First-principles data

CaMgAg2Sb2 (Pm), 121Sb Mössbauer parameters / r²SCAN / average Mössbauer isomer shift (IS) referenced to InSb: 0.93 mm/s
Pd8Au2Te (C2/m) / r²SCAN / atomic volume: 15.9 A^3/atom